[HSE06] Al3Co2Ti3 (10-10) (P-62m), 5.8 Å thin film: work function = 4.25 eV
[PBEsol] CsCl-type AlPd (remark: doubtful): density of states within about 0.4 eV of the Fermi level = 0.339 states/eV per atom
[PBEsol] GdFe2B2 (I4/mmm), (101) surface, 13.4 Å film: density of states within about 0.2 eV of the Fermi level = 0.645 states/eV per atom, spin polarisation near the Fermi level = -24.30 %, largest spin moment on one atom = 6.916 μB
[PBEsol] CaSb2 (Fddd): lattice constant a = 6.262 Å, lattice constant b = 6.264 Å, lattice constant c = 33.17 Å
[HSE06] Ba6RhSb2 (P31m), neutral rhodium-on-antimony antisite defect, 27-atom simulation cell: density of states within about 0.4 eV of the Fermi level = 0.632 states/eV per atom
[PBEsol] nickel selenide (NiSe) (P6_3/m): calculated band gap = 0.00 eV
[r2SCAN] BaMo3Te3, (0001) thin film, thickness of about 11 Å, with substitution of the outermost Ba by Tl: work function = 3.65 eV
[PBEsol+DMFT] CoMnNi2 (I4/mmm): largest lasting moment of a d shell in the paramagnet = 2.939 μB, largest instantaneous moment of a d shell = 3.266 μB
[PET-OMat-S (machine-learned potential)] NbO6Pb2Ti (P4/mmm), ruthenium-for-titanium substitution, site fraction 1/4: substitution energy = 5.30 eV
[HSE06] YCoAl2 (Cmcm), (001) surface, 7.0 Å film: calculated band gap = 0.00 eV
[PET-MAD-S 1.6 (machine-learned potential)] GaLaRh (P-62m): bulk modulus = 63 GPa
[HSE06] Al3CoNb2, (10-10) thin film, thickness t ≈ 13 Å (ordered-cell indices), Ru substitution at the outermost Al sites: work function = 4.32 eV
[PBEsol] AgPd3Zn (001) (C2/m), 21.1 Å thin film: work function = 4.59 eV
[OFR2] AlSnTi2 (P4/mmm), hafnium-for-titanium substitution, site fraction 1/16: density of states within about 0.4 eV of the Fermi level = 0.718 states/eV per atom
[SevenNet-0 (machine-learned potential)] MoW2 (C2/m), tantalum-for-tungsten substitution (next to 6 Mo and 2 W), site fraction 1/16: substitution energy = -0.60 eV
[HSE06] CaPd2NiGa4 (R-3m), (10-10) surface, 6.0 Å film: density of states within about 0.2 eV of the Fermi level = 0.352 states/eV per atom
[PBEsol] RuZnZr2 (P4/mmm): density of states within about 0.2 eV of the Fermi level = 0.503 states/eV per atom, shear modulus (Hill average) = 55.64 GPa, Young's modulus (Hill average) = 148.5 GPa, elastic constant C11 = 235.8 GPa, elastic constant C12 = 113.6 GPa, elastic constant C13 = 118.8 GPa
[LDA] BiInSb2Te6 (Pm), nanosheet, number of layers: 1 (remark: doubtful): electron affinity = 4.82 eV
[HSE06] Ta2Ni3 (P4/nmm), (100) surface, 4.7 Å film: calculated band gap = 0.00 eV
[HSEsol] BrCl5Rb2Ru (100) (I4mm), 10.6 Å thin film: calculated band gap = 1.46 eV
[CAM-B3LYP] ordered Cd0.25Zn0.75Te (Pmm2), neutral missing tellurium atom (next to 2 Cd and 2 Zn), 32-atom simulation cell: calculated widest gap near the Fermi level = 4.826 eV, calculated gap between filled and empty levels = 4.826 eV
[r2SCAN] IrRhTaZn (I-4m2), neutral tantalum-on-zinc antisite defect, 32-atom simulation cell: density of states within about 0.4 eV of the Fermi level = 0.367 states/eV per atom
[vdW-DF-C09] AgAl2V (110) (P4/mmm), 3.9 Å thin film: density of states within about 0.2 eV of the Fermi level = 0.465 states/eV per atom
[optB86b-vdW] HfAs (R3m), neutral C interstitial, 28-atom cell: density of states within about 0.4 eV of the Fermi level = 0.309 states/eV per atom